{"compound": "hexagonal CaAuGe", "space_group": "P6̄m2", "method": "optB86b-vdW+U", "electronic density of states near the Fermi level (within about 0.2 eV) [states/eV per atom]": 0.316, "Fermi-surface average of v_F [10⁵ m/s]": 7.035}
{"compound": "ZnMoN2", "space_group": "P63/mmc", "method": "HSE06", "V/N [Å3/atom]": 9.7}